DFT results

With DFT (r2SCAN), we obtain for beta-BaP$_2$O$_6$ a C11 of 133 GPa, a C12 of 32.3 GPa, a C13 of 25.3 GPa, a C22 of 76.3 GPa, a C23 of 22.8 GPa and a C33 of 83.5 GPa. Calculations on alpha-Sm$_2$S$_3$ (space group Pnma) with r2SCAN shifted to the HSE06 gap (remark: 4f levels left out) yield a theoretical energy difference ΔE (absorption onset minus band gap) of 0.55 eV, an absorption threshold for vertical transitions at α = 10 μm⁻¹ of 2.98 eV, a linear absorption coefficient (direct transitions, 589 nm) of 1.0 per μm and a theoretical maximum power conversion efficiency of a 0.5 μm thick solar cell from direct absorption of 13.1 %.